Computed values

WCu5 in No. 38, (100) in-plane biaxial strain of -4.5% / EV93 / near-Fermi-level density of states (DOS, window half-width ≈ 0.2 eV): 0.512 states/eV per atom
Nb3ZnIn2 in P4/mmm / r²SCAN (remark: doubtful) / near-Fermi-level density of states (DOS, window half-width ≈ 0.2 eV): 0.345 states/eV per atom